Computed values

When rhombohedral bismuth telluride Bi2Te3 (R-3m) is calculated with LDA (VWN), the theoretical lowest direct bandgap is 0.184 eV. As measured, it has a smallest direct gap of 0.18 eV.

When an isolated sheet of monoclinic tungsten molybdenum oxide WMoO4 (Cm) (1L) is calculated with DFT (PBE), the electron affinity χ is 5.40 eV.

When Sb at the Si position (Sb_Si) (site 2 of 2) in hexagonal GeSi (P63mc) (1/16 substitution) is calculated with AM05 (remark: doubtful: it includes the strain energy of another functional's geometry), the substitution energy E_sub is 0.85 eV.

We ran DFT (PBE) on tetragonal FTeY (100) (P4/nmm) (12.2-Å-thick slab) and found that its surface formation energy is 0.39 J/m2.

When cubic zirconium boride ZrB12 (001) (Fm-3m) (11.1-Å-thick slab) is calculated with DFT (PBEsol), the average nearest-neighbor distance ⟨d_NN⟩ is 1.744 angstrom, the film thickness measured between the outermost atomic centers is 9.719 angstrom and the shortest interatomic contact is 1.639 angstrom.

When Al2NP (R-3m) is calculated with SCAN, the density of states within about 0.4 eV of the Fermi energy is 0.168 states/eV per atom.

When monoclinic Sb4Se3Te3 (P2/m) is calculated with r2SCAN+rVV10, the V/N is 30.1 Å³ per atom.

When tetragonal Rh-Ni-Pt-Pb compound Rh2NiPtPb8 (P422) is calculated with DFT (r2SCAN), the V/N is 22.4 Å³ per atom.

We ran DFT (PBE) on S at the P position (S_P) in rhombohedral Ga2NP (R3m) (1/7 substitution) and found that its density of states within about 0.4 eV of the Fermi energy is 0.080 states/eV per atom.

When orthorhombic SSe3Tl4 (Fmm2) is calculated with DFT (r2SCAN), the theoretical bandgap energy is 0.46 eV.

We ran DFT (PBE) on orthorhombic tantalum oxide Ta2O5 (100) (Pmmn) (7.7-Å-thick slab) and found that its VBM depth below vacuum is 6.42 eV.

We ran DFT (PBE) on a neutral Zr antisite on the Hf site (Zr_Hf) (site 4 of 4) in monoclinic zirconium hafnium nitride ZrHf2N4 (Pm) (28-atom simulation cell) and found that its average outward displacement of the defect's nearest neighbors is 0.012 angstrom and its displacement d_max of the most displaced host atom is 0.019 angstrom.

When monoclinic O2STeZr2 (P21) is calculated with DFT (PBE), the longitudinal acoustic velocity (polycrystalline average) is 5.285 km s⁻¹, the S-wave velocity of the polycrystalline material is 2.603 km s⁻¹ and the elastic Debye temperature θ_D is 336.1 K.

When a neutral Se vacancy (site 2 of 2) in Pb4Se3Te (R-3m) (32-atom cell, from the pure elements) is calculated with PET-OMat-S (machine-learned potential), the E_f is 2.21 eV.

We ran HSE06@PBE on 4H-CSi (10-10) (P63mc) (5.4-Å-thick slab passivated with hydrogen) and found that its theoretical bandgap energy is 4.22 eV. When bulk CSi (4H, P63mc) is measured, the band gap is 3.26 eV (300 K).

When β-AlNi (110) (22.3-Å-thick slab) is calculated with WC, the density of states within about 0.2 eV of the Fermi energy is 0.442 states/eV per atom.

We ran PBE+D3(BJ) on Ge at the Ga position (Ge_Ga) (site 3 of 4) in trigonal Ga4SSe2Te (P3m1) (1/16 substitution) (remark: doubtful) and found that its net spin magnetisation per cell is 0.090 Bohr magnetons and its largest local magnetic moment (spin contribution) is 0.010 Bohr magnetons.

When monoclinic Cu-Al compound Cu3Al (P21/m) is calculated with PBE+D3, the theoretical bandgap energy is 0.00 eV.

We ran DFT (PBEsol) on rock-salt NSc (001) (Fm-3m) (6.7-Å-thick slab) and found that its average nearest-neighbor distance ⟨d_NN⟩ is 2.182 angstrom, its film thickness measured between the outermost atomic centers is 4.380 angstrom and its shortest interatomic contact is 2.175 angstrom.

When CsCNO (Pnma) is calculated with DFT (PBEsol), the E_form is -0.99 eV atom⁻¹.

When rhombohedral aluminum gallium magnesium oxide AlGaMgO4 (11-20) (R3m) (7.9-Å-thick slab) is calculated with DFT (PBEsol), the theoretical lowest direct bandgap is 2.482 eV.

When tetragonal barium zirconium tin oxide Ba2ZrSnO6 (P4/mmm) is calculated with MACE-MPA-0 (machine-learned potential), the V/N is 15.0 Å³ per atom.

When the (101) surface of rutile TiO2 (P42/mnm) (9.9 Å film) is calculated with PBE+U, the electron affinity χ is 4.00 eV. In experiments on TiO2 (rutile, P42/mnm), the electron affinity is 4 eV (single crystal, vacuum-reduced n-type, derived using Au work function 4.9 eV, Au Schottky barrier height).

We ran vdW-DF-cx on the (100) surface of matlockite-type BaFCl (P4/nmm) (8.9 Å film) and found that its electron affinity χ is 0.45 eV.